Simulation summary

| formula | symmetry | case | method | remark | base-10 logarithm of the solid solubility of helium at 100 °C in atoms per matrix atom | base-10 logarithm of the solid solubility of helium at 400 °C in atoms per matrix atom | base-10 logarithm of the solid solubility of helium at 800 °C in atoms per matrix atom |
|---|---|---|---|---|---|---|---|
| Pd2Si | P-62m | interstitial He, under 1 bar of He, if no compound forms | PBEsol on rescaled r²SCAN geometries | not checked against measurements | -42.0 | -26.2 | -18.9 |
| cobalt | #225 | He in an interstitial position (He_i), FM, p_He = 1 bar, compound formation neglected | RPBE | not checked against measurements | -68.0 | -40.3 | -27.4 |